First-principles data

| compound | symmetry | method | shear modulus (VRH average) [GPa] | E_Hill [GPa] | energy difference ΔE with respect to the Imma phase [meV/atom] | Poisson's ratio from the Hill-averaged bulk and shear moduli | vL (polycrystal) [km s⁻¹] | transverse elastic wave velocity in the polycrystal [km s⁻¹] | lab value |
|---|---|---|---|---|---|---|---|---|---|
| normal spinel Mg2SnO4 | Fd-3m | PET-OMat-S (machine-learned potential) | 80.50 | 203.4 | 26.57 | 0.264 | 7.295 | 4.133 | longitudinal speed of sound = 6.83 km/s (spinel, polycrystal), transverse speed of sound = 3.91 km/s (spinel, polycrystal) |